Calculated properties

According to HSE06 on r2SCAN geometries, an O atom (bonded to 2 In and 1 Zn; 3.45 Å from the defect) at an O vacancy (charge 0; the missing O was bonded to 2 In and 2 Zn; nearest metals Zn at 1.6 Å, Zn at 1.8 Å, In at 1.8 Å, In at 2.5 Å and Zn at 3.7 Å) in amorphous In-Ga-Zn oxide (In:Ga:Zn = 3:1:1) (remark: such values missed their lab check; a learned potential made the glass) has a NQCC C_Q for ¹⁷O of 4.65 MHz.
At the r2SCAN level, an O atom (bonded to 3 In and 1 Zn; 3.41 Å from the defect) at an O vacancy (charge 0; the missing O was bonded to 3 In; nearest metals In at 1.5 Å, In at 1.9 Å, In at 2.7 Å, In at 2.8 Å and Zn at 2.9 Å) in amorphous In-Zn oxide (In:Zn = 5:1) (remark: such values missed their lab check; a learned potential made the glass) shows a NQCC C_Q for ¹⁷O of 2.13 MHz and an electric-field-gradient (EFG) asymmetry η of 0.76.
According to LAK on r2SCAN geometries, an O atom (bonded to 1 In and 3 Zn; 2.94 Å from the defect) at an O vacancy with one H 2.3 Å away (charge -1; as H on metal; the missing O was bonded to 1 In and 4 Zn; the metals nearest to the vacant site are Zn at 1.5 Å, Zn at 1.7 Å, Zn at 2.0 Å, Zn at 2.4 Å and In at 2.4 Å) in amorphous oxide of In and Zn in the atomic ratio 1:5 (remark: such values missed their lab check; a learned potential made the glass; it may ionize in a larger cell; metals trap two of the electrons, and in HSE06 such forms are almost never as stable as charge +1) has a NQCC C_Q for ¹⁷O of -2.70 MHz.
According to LAK on r2SCAN geometries, an O atom (bonded to 2 In and 2 Ga; to 2 Ga and 1 Zn without the defect; 2.22 Å from the defect) at an O vacancy with one H 3.3 Å away (charge -1; as H on metal; the missing O was bonded to 2 Ga and 1 Zn; the metals nearest to the vacant site are Ga at 1.6 Å, In at 2.0 Å, Ga at 2.2 Å, Zn at 3.3 Å and In at 3.7 Å) in amorphous phase of In-Ga-Zn-O with 10:1:1 cation stoichiometry (remark: such values missed their lab check; a learned potential made the glass; it may ionize in a larger cell; metals trap two of the electrons, and in HSE06 such forms are almost never as stable as charge +1; includes a lasting rearrangement of the glass) has a NQCC C_Q for ¹⁷O of 3.77 MHz.
At the r2SCAN level, an O atom (bonded to 2 Ga and 1 Zn; 2.58 Å from the defect) at an O vacancy holding two H (charge 0; as two H on metals; the missing O was bonded to 3 Ga; nearest metals Ga at 1.7 Å, Ga at 1.9 Å, Ga at 2.1 Å, Zn at 2.9 Å and Ga at 3.0 Å) in amorphous oxide of Ga and Zn in the atomic ratio 5:1 (remark: such values missed their lab check; a learned potential made the glass) shows a NQCC C_Q for ¹⁷O of 4.67 MHz and an electric-field-gradient (EFG) asymmetry η of 0.29.
At the HSE06 on r2SCAN geometries level, an O atom (bonded to 2 In and 1 Ga; 2.32 Å from the defect) at interstitial H (charge +1; as a hydroxyl; nearest metals In at 2.3 Å, In at 2.5 Å, In at 2.6 Å, Zn at 2.7 Å and In at 2.8 Å) in amorphous phase of In-Ga-Zn-O with 3:2:1 cation stoichiometry (remark: such values missed their lab check; a learned potential made the glass) shows a NQCC C_Q for ¹⁷O of 5.77 MHz.
At the LAK on r2SCAN geometries level, an O atom (bonded to 3 Ga; 3.03 Å from the defect) at interstitial H (charge -1; as H on metal; nearest metals Ga at 1.5 Å, Ga at 2.5 Å, Ga at 2.8 Å, Ga at 3.0 Å and Ga at 3.2 Å) in Ga2O3 in the amorphous phase (remark: such values missed their lab check; a learned potential made the glass; usually not the lowest form at this charge; includes a lasting rearrangement of the glass) shows a NQCC C_Q for ¹⁷O of 6.18 MHz.
According to LAK on r2SCAN geometries, an O atom (neighbours Ga at 1.86 Å (which has 5 O), Ga at 1.88 Å (5 O), Zn at 1.94 Å (4 O), Zn at 2.45 Å (4 O); 2.51 Å from the defect) at interstitial H (charge -1; as H on metal; nearest metals Zn at 1.7 Å, Ga at 1.8 Å, Zn at 3.1 Å, Zn at 3.2 Å and Ga at 3.2 Å) in amorphous Ga-Zn oxide (Ga:Zn = 1:1) (remark: such values missed their lab check; a learned potential made the glass; usually not the lowest form at this charge; the sign means little, as η is near 1) has a NQCC C_Q for ¹⁷O of -3.00 MHz and an electric-field-gradient (EFG) asymmetry η of 0.94.
According to r2SCAN, an O atom (bonded to 3 In and 1 Zn; 3.12 Å from the defect) at an O vacancy holding one H (charge -1; as H on metal; the missing O was bonded to 3 In; nearest metals In at 1.7 Å, In at 2.3 Å, In at 2.5 Å, In at 3.0 Å and In at 3.0 Å) in amorphous In-Zn oxide (In:Zn = 2:1) (remark: such values missed their lab check; a learned potential made the glass; the structure isn't a minimum in HSE06; it may ionize in a larger cell; metals trap two of the electrons, and in HSE06 such forms are almost never as stable as charge +1) has a NQCC C_Q for ¹⁷O of -2.71 MHz and an electric-field-gradient (EFG) asymmetry η of 0.30.
At the LAK on r2SCAN geometries level, an O atom (bonded to 1 In, 1 Ga and 2 Zn; 3.19 Å from the defect) at two interstitial H from a split H2 (charge 0; as one H on metal and a hydroxyl; the metals nearest to either H are In at 1.7 Å, Zn at 2.4 Å, Zn at 2.4 Å, In at 2.8 Å and Zn at 3.4 Å) in low-density a-InGaZnO4 (ρ = 4.75 g/cm³) (remark: such values missed their lab check; a learned potential made the glass; the structure isn't a minimum in HSE06) shows a NQCC C_Q for ¹⁷O of -3.26 MHz.
According to LAK on r2SCAN geometries, an O atom (bonded to 1 In and 2 Zn; 3.44 Å from the defect) at an O vacancy with one H 3.1 Å away (charge -1; as H on metal; the missing O was bonded to 1 Ga and 2 Zn; the metals nearest to the vacant site are Zn at 1.6 Å, Ga at 1.6 Å, Zn at 2.2 Å, Zn at 2.6 Å and In at 3.3 Å) in amorphous phase of In-Ga-Zn-O with 2:1:1 cation stoichiometry (remark: such values missed their lab check; a learned potential made the glass; the structure isn't a minimum in HSE06; it may ionize in a larger cell; metals trap two of the electrons, and in HSE06 such forms are almost never as stable as charge +1) has a NQCC C_Q for ¹⁷O of 4.37 MHz.
According to HSE06 on r2SCAN geometries, an O atom (bonded to 4 In; 3.19 Å from the defect) at an O vacancy (charge 0; the missing O was bonded to 2 In and 2 Zn; nearest metals Zn at 1.6 Å, Zn at 1.7 Å, In at 2.0 Å, In at 2.3 Å and Ga at 3.3 Å) in amorphous phase of In-Ga-Zn-O with 5:1:3 cation stoichiometry (remark: such values missed their lab check; a learned potential made the glass; the structure isn't a minimum in HSE06) has a NQCC C_Q for ¹⁷O of 2.86 MHz.
At the r2SCAN level, an O atom (neighbours Ga at 1.99 Å (which has 5 O), Zn at 2.03 Å (4 O), Zn at 2.03 Å (4 O), In at 2.22 Å (5 O); 2.44 Å from the defect) at an O vacancy holding one H (charge +1; as H on metal; the missing O was bonded to 3 In and 1 Zn; nearest metals In at 2.0 Å, In at 2.1 Å, Zn at 2.5 Å, In at 2.6 Å and Zn at 3.2 Å) in amorphous phase of In-Ga-Zn-O with 2:1:3 cation stoichiometry (remark: such values missed their lab check; a learned potential made the glass; the sign means little, as η is near 1) shows a NQCC C_Q for ¹⁷O of 1.57 MHz and an electric-field-gradient (EFG) asymmetry η of 0.94.
At the r2SCAN level, an O atom (bonded to 2 In and 2 Ga; 3.30 Å from the defect) at interstitial H (charge -1; as a hydroxyl; nearest metals Zn at 2.4 Å, In at 2.5 Å, In at 2.5 Å, Ga at 2.7 Å and Ga at 2.7 Å) in amorphous phase of In-Ga-Zn-O with 2:3:1 cation stoichiometry (remark: such values missed their lab check; a learned potential made the glass; metals trap two of the electrons, and in HSE06 such forms are almost never as stable as charge +1) shows a NQCC C_Q for ¹⁷O of 2.36 MHz and an electric-field-gradient (EFG) asymmetry η of 0.87.
According to HSE06 on r2SCAN geometries, an O atom (bonded to 3 In and 1 Zn; 3.42 Å from the defect) at an O vacancy with one H 4.6 Å away (charge -1; as H on metal; the missing O was bonded to 3 In and 1 Zn; the metals nearest to the vacant site are In at 1.7 Å, In at 2.3 Å, In at 2.5 Å, In at 2.5 Å and Zn at 3.5 Å) in amorphous oxide of In and Zn in the atomic ratio 1:1 (remark: such values missed their lab check; a learned potential made the glass; it may ionize in a larger cell; metals trap two of the electrons, and in HSE06 such forms are almost never as stable as charge +1) has a NQCC C_Q for ¹⁷O of -1.47 MHz.
According to HSE06 on r2SCAN geometries, an O atom (bonded to 1 Ga and 2 Zn at 1.82 to 2.10 Å) in amorphous oxide of Ga and Zn in the atomic ratio 2:1 (defect-free quenched configuration #5) (remark: such values missed their lab check; a learned potential made the glass; the sign means little, as η is near 1) has a NQCC C_Q for ¹⁷O of -5.03 MHz.
According to r2SCAN, an O atom (bonded to 4 In; 3.77 Å from the defect) at interstitial H (charge +1; as a hydroxyl; nearest metals Ga at 2.4 Å, In at 2.8 Å, Ga at 2.8 Å, In at 3.0 Å and Ga at 3.1 Å) in amorphous In-Ga oxide (In:Ga = 1:2) (remark: such values missed their lab check; a learned potential made the glass) has a NQCC C_Q for ¹⁷O of 4.39 MHz and an electric-field-gradient (EFG) asymmetry η of 0.17.
At the r2SCAN level, an O atom (bonded to 1 In and 3 Zn at 1.91 to 2.22 Å) in amorphous oxide of In and Zn in the atomic ratio 1:2 (defect-free quenched configuration #5) (remark: such values missed their lab check; a learned potential made the glass) shows a NQCC C_Q for ¹⁷O of 2.11 MHz and an electric-field-gradient (EFG) asymmetry η of 0.41.
At the HSE06 on r2SCAN geometries level, an O atom (bonded to 2 Ga and 1 Zn at 1.82 to 2.00 Å) in amorphous In-Ga-Zn oxide (In:Ga:Zn = 1:4:1) (defect-free, quenched sample 3) (remark: such values missed their lab check; a learned potential made the glass) shows a NQCC C_Q for ¹⁷O of 6.04 MHz.
According to HSE06 on r2SCAN geometries, an O atom (bonded to 2 In and 1 Ga at 1.82 to 2.10 Å) in amorphous oxide of In and Ga in the atomic ratio 1:1 (defect-free quenched configuration #6) (remark: such values missed their lab check; a learned potential made the glass) has a NQCC C_Q for ¹⁷O of 5.22 MHz.
At the LAK on r2SCAN geometries level, an O atom (bonded to 1 In and 2 Ga; to 2 In and 2 Ga without the defect; 2.70 Å from the defect) at interstitial H (charge -1; as H on metal; nearest metals In at 1.8 Å, In at 2.0 Å, Ga at 2.8 Å, Ga at 2.8 Å and In at 3.2 Å) in amorphous oxide of In and Ga in the atomic ratio 1:5 (remark: such values missed their lab check; a learned potential made the glass; usually not the lowest form at this charge; includes a lasting rearrangement of the glass) shows a NQCC C_Q for ¹⁷O of 3.34 MHz.
According to HSE06 on r2SCAN geometries, an O atom (bonded to 1 In and 2 Ga; 3.18 Å from the defect) at an O vacancy holding one H (charge +1; as H on metal; the missing O was bonded to 1 In and 2 Zn; nearest metals Zn at 1.9 Å, Zn at 2.0 Å, In at 2.1 Å, In at 3.3 Å and Ga at 3.4 Å) in amorphous In-Ga-Zn oxide (In:Ga:Zn = 3:1:2) (remark: such values missed their lab check; a learned potential made the glass) has a NQCC C_Q for ¹⁷O of 5.41 MHz.
According to LAK on r2SCAN geometries, an O atom (bonded to 4 Zn; 3.03 Å from the defect) at an O vacancy holding one H (charge +1; as H on metal; the missing O was bonded to 1 In and 3 Zn; nearest metals Zn at 2.0 Å, Zn at 2.1 Å, In at 2.4 Å, Zn at 2.8 Å and Zn at 3.4 Å) in amorphous oxide of In and Zn in the atomic ratio 1:3 (remark: such values missed their lab check; a learned potential made the glass) has a NQCC C_Q for ¹⁷O of -1.39 MHz.
At the HSE06 on r2SCAN geometries level, an O atom (bonded to 3 In and 1 Zn at 2.01 to 2.22 Å) in amorphous phase of In-Ga-Zn-O with 5:1:6 cation stoichiometry (defect-free quenched configuration #7) (remark: such values missed their lab check; a learned potential made the glass) shows a NQCC C_Q for ¹⁷O of 1.75 MHz.